Calculations on the initial uptake of HfCl4 after the inhibitor (dimethylamino)trimethylsilane (100 Pa; a layer with a one-molecule gap in each cell wherever it stays) on clean Cu(111) vs. amorphous HfO2 with 6.7 OH/nm² (precursor at 10 Pa) with transition-state theory on r2SCAN+rVV10 (no better than guessing on published processes) (remark: this method missed its lab check on sticking probabilities; first steps on ideal surfaces, not a film's selectivity; one patch of a glass that a learned potential made; the limits are for a further step that takes 1 s or no time; this approach missed its lab check on selectivity; uptake on HfO2 may be too high) yield a lower bound on log10(r_uptake on Cu(111) / r_uptake on HfO2) at 150 °C of -3.0, a lower bound on log10(r_uptake on Cu(111) / r_uptake on HfO2) at 250 °C of -5.5, an upper bound on log10 of the uptake-rate ratio, Cu(111) to HfO2, at 150 °C of 0.0 and an upper bound on log10 of the uptake-rate ratio, Cu(111) to HfO2, at 250 °C of 0.0.